First-principles data

| Formula | Symmetry | Case | Functional | Result |
|---|---|---|---|---|
| ZnSi₂As₂Te₂ | P-42₁m | wavelength: 193 | HSE06 with independent particles | optical absorption coefficient at 193 nm (HSE06 bands) 171.02 per μm; electronic dielectric constant ε_∞ (HSE06, IPA) 10.00 |
| tantalum oxynitride | P2₁/c | wavelength: 193 | HSE06 with independent particles | optical absorption coefficient at 193 nm (HSE06 bands) 84.57 per μm; electronic dielectric constant ε_∞ (HSE06, IPA) 5.98 |
| tellurium trioxide | R-3c | wavelength: 193 | HSE06 with independent particles | optical absorption coefficient at 193 nm (HSE06 bands) 38.65 per μm; electronic dielectric constant ε_∞ (HSE06, IPA) 3.93; Abbe number from the HSE06 band structure 23.2 |
| Bi8SiF6 | P422 | wavelength: 193 | HSE06 with independent particles | optical absorption coefficient at 193 nm (HSE06 bands) 120.14 per μm; electronic dielectric constant ε_∞ (HSE06, IPA) 10.40 |